r2SCAN on HSE06 geometries gives a germanium-vacancy complex (Vac_Si–Ge_Si) in elemental silicon (charge -1, spin 3/2, about C3v symmetry, nucleus: Si with 4 Si at 2.36 to 2.37 Å, 3.94 Å from the atom with the most spin, mean of 6 alike) (remark: the ground state is unsure; the isotropic part lacks core polarization) an isotropic ²⁹Si hyperfine coupling a of -9.45 MHz and an axial ²⁹Si hyperfine coupling b (A∥ = a + 2b) of -1.41 MHz.